Within TASK, BaAl2Se4 (space group Ama2) is found to have a theoretical smallest valence-to-conduction band gap at the same k-point of 4.261 eV.

trigonal BSF (space group P3m1) was studied in HSE06+D3(BJ), where its theoretical smallest valence-to-conduction band gap at the same k-point equals 6.019 eV.

Within HSE, rhombohedral TlCsO2 (space group R-3m) (biaxially strained by -2.25% in the (0001) plane) is found to have a theoretical smallest valence-to-conduction band gap at the same k-point of 2.465 eV.

Within HSE, rhombohedral Al7P5Sb2 (space group R3m) is found to have a theoretical smallest valence-to-conduction band gap at the same k-point of 1.406 eV.